DFT results

compound; space group; method; result
CrIClF; Fddd; r²SCAN+U; formation energy from the elements -1.61 eV/atom
TiMn4Co10Ge5; I4/m; r2SCAN; "largest local moment 3.24 μB; magnetisation μ_0M 1.10 T; absolute spin polarisation at the Fermi level 95 %; magnetic energy difference ΔE = E_other − E_FM (lowest-energy other order) 124 meV per magnetic atom"